DFT results

According to WC, Mo3W2Ru (No. 123) (on the lattice of Ta3W2Ru) has a DOS near E_F (about ±0.2 eV) of 1.022 states/eV per atom.